[HSE06 on r2SCAN+rVV10 geometries] layered hexagonal (held flat) AlN with Ca on 16.7% of the cation sites and Si on 16.7% of the cation sites, stress-free, one quasi-random Al32Ca8Si8N48 cell (remark: not checked against measurements): relative energy (wurtzite phase = 0) = 317.8 meV per formula unit
[r²SCAN] Mg-Si co-doped h-BN-like GaN (25% Mg, 25% Si of cation sites), constrained to be planar, fully relaxed, single Ga24Mg12Si12N48 SQS (remark: not checked against measurements): relative energy (wurtzite phase = 0) = 414.8 meV per formula unit
[r2SCAN+rVV10] Al0.75Sc0.25N with 50% cation-site Ga doping in the layered-hexagonal (h-BN-type) phase, layers held planar, fully relaxed, single Ga24Sc12Al12N48 SQS (remark: not checked against measurements): relative energy (wurtzite phase = 0) = 235.4 meV per formula unit
[r2SCAN+rVV10] GaN with 8.33% cation-site Sc doping in the layered-hexagonal (h-BN-type) phase, layers held planar, fully relaxed, single Ga44Sc4N48 SQS (remark: not checked against measurements): relative energy (wurtzite phase = 0) = 410.6 meV per formula unit
[HSE06 on r2SCAN+rVV10 geometries] GaN with 4.17% cation-site Yb doping in the layered-hexagonal (h-BN-type) phase, layers held planar, fully relaxed, single Ga46Yb2N48 SQS (remark: not checked against measurements): relative energy (wurtzite phase = 0) = 455.7 meV per formula unit
[r2SCAN+rVV10] cubic rocksalt (B1) AlN with magnesium and titanium substituting 16.7% and 16.7% of the cations, respectively, fully relaxed, single Al32Mg8Ti8N48 SQS (remark: this method missed its lab check): relative energy (wurtzite phase = 0) = 94.1 meV per formula unit
[HSE06 on r2SCAN+rVV10 geometries] AlN with 4.17% cation-site Lu doping in the layered-hexagonal (h-BN-type) phase, layers held planar, fully relaxed, single Al46Lu2N48 SQS (remark: not checked against measurements): relative energy (wurtzite phase = 0) = 211.1 meV per formula unit
[r²SCAN] AlN in the sodium chloride structure with Mg occupying 8.33% of the cation positions and O occupying 8.33% of the anion positions, fully relaxed, single Al44Mg4N44O4 SQS (remark: the same calculation in r2SCAN+rVV10 missed its lab check): relative energy (wurtzite phase = 0) = 291.1 meV per formula unit